First-principles data

crystal & space group & theory & remark & net moment [μB per atom] \\
\hline
IrO₂ & P4₂/mnm & r2SCAN meta-GGA & - & 0.00 \\
Fe₁₀Re₂Dy & Immm & r2SCAN meta-GGA & 4f moments left out & 1.83 \\
ordered Zr₀.₇₅Ti₀.₂₅N & R3̄m & r2SCAN meta-GGA & - & 0.00 \\
Co₄FePr & P6̄m2 & r2SCAN meta-GGA & 4f moments left out & 1.51 \\
Ga₂Fe₆N & P4/mmm & r2SCAN meta-GGA & - & 0.62 \\
Zr2GeTe & P63/mmc & r2SCAN meta-GGA & - & 0.00 \\
Ti2Ni-type CoHf₂ & - & r2SCAN meta-GGA & - & 0.00 \\
RhZn4 & I4/m & r2SCAN meta-GGA & - & 0.00 \\
1T-GeS₂ & P3̄m1 & r²SCAN+rVV10 & - & 0.00 \\
Mg5Ta3N8 & R-3m & r2SCAN meta-GGA & - & 0.00 \\
Fe₄O₅ & Cmcm & r²SCAN+U & - & 0.00 \\
Ti₅HfN₆ & C2/m & r2SCAN meta-GGA & - & 0.00 \\